First-principles data

formula  symmetry  system  theory  remark  surface energy [J/m²]
monoclinic NaOH  P21/m  (010) surface, 6.7 Å film  GGA-PBEsol  -  0.41
rock-salt GaN  -  (001) face, slab thickness = 6.4 Å  GGA-PBE  -  0.83
InGaAl2O6  P-3m1  (10-10) face, slab thickness = 5.5 Å  GGA-PBE  doubtful: it includes the strain energy of another functional's geometry  0.81
MgSnAs2  R3m  (11-20) face, slab thickness = 8.7 Å  RPBE  -  0.41